Q: What does CCSD(T)//ωB97X-D3(BJ) give for the gas-phase dissociation dmp → (CH3)2NCH2CHCH2 + H (parent molecule: 3-dimethylaminopropyl radical) (remark: not checked against measurements)?
A: The bond cleavage energy at 0 K is 1.37 eV.

Task: estimate the binary-encounter-Bethe (BEB) theory on Hartree-Fock orbitals with an ωB97M-V threshold result for gaseous CuCl(NH2) (name: amidochlorocopper) (remark: not checked against measurements; its ionization threshold is unsure; Hartree-Fock's electronic state may differ from DFT's).
Answer: total electron-impact ionization cross section at 10 eV 0.0174 Å², total electron-impact ionization cross section at 12 eV 0.588 Å², total electron-impact ionization cross section at 15 eV 1.57 Å², total electron-impact ionization cross section at 20 eV 3.14 Å², total electron-impact ionization cross section at 30 eV 5.49 Å² and total electron-impact ionization cross section at 50 eV 7.74 Å²

Task: estimate the DFT-LDA result for wz-GaN:Zn,Si with 8.33% Zn and 8.33% Si as percentages of all cation sites ((0001) layer biaxially strained by +2%, one Ga40Zn4Si4N48 quasirandom cell, no configurational averaging) (remark: not checked against measurements).
Answer: stiffened longitudinal acoustic velocity along c 7.91 km/s

Task: estimate the PBEsol (partly with r²SCAN force constants) + T-matrix and Boltzmann transport result for Ga on Be's site in wurtzite BeO (space group P63mc) (charge +1, no free-carrier scattering, 1e20 defects/cm³, averaged over directions) (remark: the same calculation in r2SCAN missed its lab check on dopants that give free carriers; the defect's scattering is probably a little low).
Answer: phonon thermal conductivity at 300 K with defect-induced force-constant changes but no mass difference 269 W m-1 K-1

Task: estimate the r2SCAN meta-GGA result for an O atom (bonded to 3 In; 3.06 Å from the defect) at an O vacancy (charge 0; the missing O was bonded to 3 In; nearest metals In at 1.5 Å, In at 2.0 Å, In at 2.3 Å, In at 3.4 Å and In at 3.6 Å) in amorphous form of In2O3 (remark: not checked against measurements; a learned potential made the glass; it may ionize in a larger cell; with the core hole its sign may differ).
Answer: initial-state O 1s core-level binding energy shift relative to the O average in the defect-free film -0.01 eV and initial-state O 1s core-level binding energy shift relative to the same atom in the defect-free structure -0.05 eV

Q: What does GGA-PBEsol give for tetragonal P42/nmc ZrO2 with Al substituting 6.25% of the cation sites and charge-compensating vacancies on 1.56% of the O sites (in-plane cell vectors of the polar phase's (111) plane scaled by +2% biaxial strain, own orientation of lowest energy, one special quasi-random Zr30Al2O63 cell) (remark: not checked against measurements; the tetragonal cell is distorted, and is tetragonal only on average)?
A: The mean high-frequency relative permittivity is 5.36.

Task: estimate the r²SCAN on HSE06 geometries result for an As-for-N substitution (As_N) in wurtzite AlN (charge +1, spin 1/2, about C3v symmetry, nucleus: N with 4 Al at 1.88 to 1.91 Å, 3.19 Å from the atom with the most spin, mean of 3 alike).
Answer: quadrupolar coupling constant C_Q for nitrogen-14 0.27 MHz and local spin population from Voronoi analysis 0.046 electrons

Q: What does r²SCAN+rVV10 give for the reaction Ru(EtCp)(dmpd) → C14H19Ru* + H* (by C-H scission; Ru(EtCp)(dmpd) = (2,4-dimethylpentadienyl)(ethylcyclopentadienyl)ruthenium) on bare (0001) face of ruthenium (1.01 nm² supercell) (remark: not checked against measurements)?
A: The reaction energy from the separated reactants to the adsorbed products, with the surface annealed is -2.55 eV.

Task: estimate the DFT-LDA result for Ca-doped m-HfO2 (P21/c), 3.12 cat% Ca, with 1.56% compensating O vacancies (in-plane cell vectors of the polar phase's (001) plane scaled by -3% biaxial strain, own orientation of lowest energy, one special quasi-random Hf31CaO63 cell) (remark: not checked against measurements).
Answer: shortest axis of the pseudocubic unit cell 4.831 angstrom, length of the middle pseudocubic axis 5.030 angstrom and longest pseudocubic lattice parameter 5.347 angstrom

Task: estimate the DLPNO-CCSD(T)/CBS//B3LYP-D4 plus ωB97M-V/SMD solvation result for the aqueous cleavage of the B-O bond of [BF3-OH]⁻ by HF with H3O⁺ (3 more waters included explicitly, 1 mol dm⁻³ etchant with its components already associated, proceeds directly with no adduct) (remark: this method missed its lab check; the change with temperature is unreliable).
Answer: log₁₀(k_TST/s⁻¹) per bond (80 °C, [preassociated etchant] = 1 M) 1.9

Q: What does PBE0-D3(BJ)//ωB97X-D3(BJ) give for the gas-phase dissociative ionization e⁻ + MnBr(CO) → MnBr⁺ + CO + 2 e⁻ (remark: not checked against measurements)?
A: The thermochemical onset at 0 K is 8.49 eV.

Q: What does rev-vdW-DF2 give for solid Sn(C12H28NP2Te2)2 (C12H28NP2Te2 has SMILES CC(C)P(=[Te])(N=P([Te-])(C(C)C)C(C)C)C(C)C) (molecular solid, space group: C2/c, formula units per primitive cell: 4)?
A: The Sn-Te bond length (avg.) is 3.039 angstrom, the min. intermol. H-H dist. is 2.10 angstrom, the closest intermolecular C···H contact is 2.71 angstrom, the closest intermolecular Te···H contact is 3.08 angstrom and the closest intermolecular Te···Sn contact is 3.56 angstrom.